DFT results

Al2Cl3F3 (Fmmm); vdW-DF-cx (remark: doubtful: it includes the strain energy of another functional's geometry); enthalpy of mixing ΔH_mix from the Pm-3m end members AlF3 and AlCl3 78.45 meV per atom